Calculated properties

At the HSEsol level, the (110) face of CsCl-type AlY (5.0 Å thin film) (remark: doubtful) shows a work function Φ of 3.19 eV. At the r²SCAN level, substitutional Hg on the Ag site in Ag$_{2}$KCs$_{3}$Sb$_{2}$ (Pm) (substituted fraction x = 1/8) shows a unit-cell edge length a of 6.759 angstrom, a b-axis lattice constant of 6.685 angstrom, a lattice constant c of 7.553 angstrom, an average distance from the dopant site to its 2 nearest neighbors of 2.857 angstrom and a change in average atomic volume of 0.742 %.